Computed values

Ca₃₃Mn₄GeO₃₈ [R3, rhombohedral] by r2SCANh → calculated energy band gap 3.4 eV
Cr₁₂Ge₆O₂₇Cl₄F₂ [C2, monoclinic] by r2SCAN+U+rVV10 → calculated density 3.75 g cm⁻³, energy above the convex hull of competing phases 61 meV atom⁻¹
Ca₂TaVO₆ [P2₁/c, monoclinic] by HSE06 → maximum local magnetic moment 1.52 μ_B, μ0M 0.00 T, energy by which FM order is favored over the best competing order -5 meV per magnetic atom
TlZr₄Te₅ [P6̄m2, hexagonal] by r2SCAN+rVV10 → calculated density 7.72 g cm⁻³, energy above the convex hull of competing phases 24 meV atom⁻¹, atomisation energy per atom 4.83 eV per atom, density of states at the Fermi level 0.39 per eV per atom
GdYBi22Cu8O48 [P1] by r2SCAN+U (remark: the magnetic order is undecided) → maximum local magnetic moment 6.85 μ_B
MnO₂ (manganese(IV) oxide) [Pbcn, orthorhombic], (110) facet, on: anion by r2SCAN+U → H adsorption energy at an anion site -1.77 eV
MgCdZn₂Te₄ [I4̄2m, tetragonal] by r2SCAN → E_form -0.7 eV per atom
Sr₆ScAl(BO₃)₆ [R3̄, rhombohedral] by r2SCAN → E_form -3.1 eV per atom
SiPSe [C2] by r2SCAN → optical dielectric constant calculated with r2SCAN 6.80
La₃MgRu₉Rh₆InAs₄₈ [R3̄, rhombohedral] by r2SCAN → modulus of rigidity 84 GPa, Young modulus 207 GPa
Sr6PtTi5O18 [P-3] by r2SCAN → magnetic moment 0.0 μB per atom
Ca4SiTe2 [Cc], (130) surface by r2SCAN (remark: may be polar) → specific surface energy 0.6 J m⁻²
LiInSe₂ (LISe) [I4₁/amd, tetragonal] by HSE06 → calculated minimum direct energy gap 1.72 eV, calculated SOC-corrected band gap 1.05 eV [lab value: LiInSe2 (Pna21): band gap 2.85 eV; LiInSe2 (orthorhombic, Pna21): band gap 2.86 eV (direct)]
CaCu₂O₃ [Pmmn, orthorhombic] by r2SCAN+U → modulus of rigidity 34 GPa, Young modulus 86 GPa
BaLa₂O₂ [I4/mmm, tetragonal] by r2SCAN+rVV10 → E_form -2.4 eV per atom
SnGe25Si14 [P-4], (110) surface by r2SCAN → specific surface energy 1.3 J m⁻²
P₁₅S₂ [P1̄, triclinic] by r2SCAN+rVV10 → bulk modulus 30 GPa
chalcopyrite silver aluminium telluride by r2SCAN+rVV10 → magnetic moment 0.0 μB per atom
SnGe6Si [P-42m] by r2SCAN+rVV10 → bulk modulus 71 GPa
AlGeS [R3̄m, rhombohedral] by r2SCAN+D4 → atomic volume 22 A^3/atom
ordered Cd₀.₅Zn₀.₅S [R32, rhombohedral] by r2SCAN+rVV10 → calculated density 3.67 g cm⁻³, energy above the convex hull of competing phases 168 meV atom⁻¹, atomisation energy per atom 3.00 eV per atom
Na₂PtSe₂ [Cmc2₁, orthorhombic] by r2SCAN → E_form -1.0 eV per atom
LuScC [R3, rhombohedral] by r2SCAN → calculated density 6.86 g cm⁻³, energy above the convex hull of competing phases 48 meV atom⁻¹, atomisation energy per atom 5.81 eV per atom, density of states at the Fermi level 0.34 per eV per atom
Hg₃Cd₂Be₅Te₁₀ [Pna2₁, orthorhombic] by r2SCAN+rVV10 → calculated density 6.43 g cm⁻³, energy above the convex hull of competing phases 16 meV atom⁻¹, atomisation energy per atom 2.83 eV per atom
LiYTe₂ [P3̄m1, trigonal] by r2SCAN → calculated density 5.05 g cm⁻³, energy above the convex hull of competing phases -28 meV atom⁻¹, atomisation energy per atom 4.10 eV per atom
NaPdIn2 [Fm-3m] by r2SCAN → E_form -0.3 eV per atom
AsPSe₃ [P2₁/c, monoclinic] by r2SCAN+rVV10 → calculated density 4.41 g cm⁻³, energy above the convex hull of competing phases 2 meV atom⁻¹, atomisation energy per atom 3.04 eV per atom
ScInGa₂N₄ [Pc, monoclinic] by r2SCAN → E_form -0.8 eV per atom
Sm2Ge2O7 [Pnma] by r2SCAN → modulus of rigidity 52 GPa, Young modulus 132 GPa
BiScO3 [C2/c] by an optimally tuned hybrid (PBE-based, with a spin-orbit correction) → calculated band gap indirectness (E_dir − Eg) from the optimally tuned hybrid 0.14 eV
Sr₆Ga₂As₂Se₅ [R3̄m, rhombohedral] by r2SCAN+rVV10 → atomic volume 28 A^3/atom
CoGa₃O₆ [P2₁/m, monoclinic] by r2SCAN+U → magnetic moment 0.0 μB per atom